Computed values

Within r²SCAN+rVV10, triclinic C16H19BrO2S (P-1, #2) is found to have a theoretical energy band gap of 3.33 eV.

Within HSE, hexagonal PdAuO2 (P63/mmc, #194) is found to have a theoretical energy band gap of 0.00 eV.